| compound | symmetry | case | method | mean transverse strain [%] |
|---|---|---|---|---|
| Mg3Zn2O5 | R-3m | -1.5% uniaxial strain along [0001] | DFT (PBEsol) | 0.341 |
| ordered Mg₀.₅Zn₀.₅O | P4mm | uniaxial strain ∥ [001]: +0.75% | DFT (PBEsol) | -0.231 |
| wurtzite gallium monoarsenide | P6₃mc | uniaxial strain ∥ [11-20]: -1.5% | DFT-LDA | 0.349 |
| SrCd₂As₂ | P-3m1 | uniaxial strain ∥ [1-100]: +2% | DFT (PBEsol) | -0.499 |
| ordered RuGe₀.₂₅Si₀.₇₅ | R3 | uniaxial strain ∥ [0001]: -1.2% | r2SCAN meta-GGA | 0.286 |
| Ba₂TiSnO₆ | P4mm | uniaxial strain ∥ [110]: +1.5% | DFT (PBEsol) | -0.415 |
| PbGeC₂ | P-4m2 | uniaxial strain ∥ [110]: +2% | DFT (PBEsol) | -0.571 |
| ordered Cd₀.₂₅Zn₀.₇₅S₀.₇₅Se₀.₂₅ | R3m | uniaxial strain ∥ [0001]: -1.5% | DFT (PBEsol) | 0.402 |
| ordered Zr₀.₅Ti₀.₅O₂ | I-4m2 | uniaxial strain ∥ [001]: +3% | DFT (PBE) | -0.961 |
| InGaAlN₃ | P3m1 | uniaxial strain ∥ [11-20]: +3.6% | DFT (PBEsol) | -0.965 |
| NbWS₂Te₂ | P3m1 | uniaxial strain ∥ [1-100]: +0.5% | PBE+D3(BJ) | -0.095 |
| PbSnO2 | P4mm | -1% uniaxial strain along [001] | PBE+D3(BJ) | 0.122 |